Computed values

dried amorphous SiO2, with strained, exposed Si and 1.4 free OH per nm², C atom (bonded to 3 H and C; one of 3 alike) of intact adsorbed (2,4-dimethylpentadienyl)(ethylcyclopentadienyl)ruthenium, coverage 0.69 per nm² by r²SCAN ΔSCF on r²SCAN+rVV10 geometries (remark: not checked against measurements; one small patch, and a learned potential made the glass; the surface is metastable, as it has a lower form) → core-level C 1s binding-energy shift (relative to C bonded to 3 H and C in gaseous Ru(EtCp)(dmpd), C-C 1.50 Å) 1.06 eV, initial-state part of the C 1s shift (relative to C bonded to 3 H and C in gaseous Ru(EtCp)(dmpd), C-C 1.50 Å) 1.88 eV, final-state (screening) part of the C 1s shift (relative to C bonded to 3 H and C in gaseous Ru(EtCp)(dmpd), C-C 1.50 Å) -0.82 eV
a-HfO₂ (6.7 F/nm²), C atom (bonded to 3 H and In, and to Hf of the surface) of intact adsorbed InMe3, coverage 0.84 per nm² by HSE06 ΔSCF on r²SCAN+rVV10 geometries (remark: not checked against measurements; one small patch, and a learned potential made the glass; the surface is metastable, as it has a lower form) → ΔE_B(C 1s) relative to gas-phase TMIn (C bound to 3 H and In) -0.08 eV